amorphous InGaZnO4 of low density (5.24 g/cm³), In atom (with a share of the trapped electrons; neighbours O at 2.16, 2.18 and 2.19 Å; nearest metal Ga at 3.07 Å; 2.86 Å from the defect) at interstitial H (charge -1; as a hydroxyl; nearest metals Zn at 2.4 Å, In at 2.7 Å, Zn at 2.8 Å, In at 2.9 Å and In at 2.9 Å) by LAK ΔSCF on r2SCAN geometries (remark: not checked against measurements; a learned potential made the glass; it may ionize in a larger cell; metals trap two of the electrons, and in HSE06 such forms are almost never as stable as charge +1; without the cell's charged background, about 0.2 eV higher per unit of positive charge) => ΔEB(In 3d) with respect to the pristine-film In average -1.24 eV